Calculated properties

DFT-HSE06 run on MnGa₂MoO₈ (Cmmm) finished: largest unsigned sphere-projected magnetic moment among manganese sites = 2.61 μ_B
DFT-HSE06 run on Sc₂AlVO₆ (R3) finished: largest unsigned sphere-projected magnetic moment among vanadium sites = 1.52 μ_B
DFT-HSE06 run on BaCoWO₆ (C2) finished: largest unsigned sphere-projected magnetic moment among cobalt sites = 1.00 μ_B
DFT-HSE06 run on RaSr₂CoO₅ (I4/mcm) finished: largest unsigned sphere-projected magnetic moment among cobalt sites = 3.04 μ_B, largest unsigned sphere-projected magnetic moment among oxygen sites = 0.37 μ_B